Simulation summary

Ru6Co6Cu3Ni in No. 42 / PET-OMat-S (machine-learned potential) / shear modulus (Hill average) 85.22 GPa / Young's modulus (Hill average) 222.2 GPa / highest zone-centre vibration of the computed cell 275.9 cm⁻¹ / energy of mixing from Ru3Co3Cu2 and Ru3Co3Ni2 in the Pmm2 structure 1.393 meV/atom / Poisson's ratio (Hill average) 0.303 / longitudinal speed of sound in a polycrystal 5.432 km/s
IrB3 in No. 194, neutral point defect V(Ir), 32-site supercell, μ_Ir at the Ir-rich limit / HSE06 (remark: doubtful: it includes the strain energy of another functional's geometry) / formation energy 0.50 eV
GaAl2PSb2 in Imm2, (100) surface, 4.2 Å film / r2SCAN / surface energy 0.53 J/m²
CaMgSn in No. 129, point defect Ge(Sn), 1 out of 8 / r2SCAN+SOC (remark: doubtful: it includes the strain energy of another functional's geometry) / substitution energy 0.10 eV